Simulation summary

At the hybrid DFT (HSE06) level, Pd3Si2 (R-3m) (under biaxial strain of -1.2% in the (0001) plane) shows a computed energy gap of 0.0 eV. At the DFT (r2SCAN) level, YCo2NiB (P4/mmm) shows a ρ of 7.527 g/cm3, an avg. NN distance rNN of 2.130 Å, an a-axis length of 3.937 Å, a unit cell dimension c of 3.933 Å and an average distance from the Co site to its 2 nearest neighbors of 1.968 Å.